Simulation summary

At the PBEsol level, Ge4SnSiN8 (Pm) shows a Ge2SiN4–Ge2SnN4 mixing energy (Pm endmembers as reference) of 28.53 meV/atom.